DFT results

## Na2Si3O7 (space group C2/c), element: Na
DFT (r2SCAN) results
sodium binding energy (weakest-bound atom): 4.67 eV
voltage to remove the most loosely bound sodium atom: 4.67 V
decrease in cell volume on removing the least strongly bound Na atom: -2.7 Å³
change in net cell magnetisation due to a single neutral Na vacancy: 0.99 μB
voltage for removal of the first Na atom: 4.67 V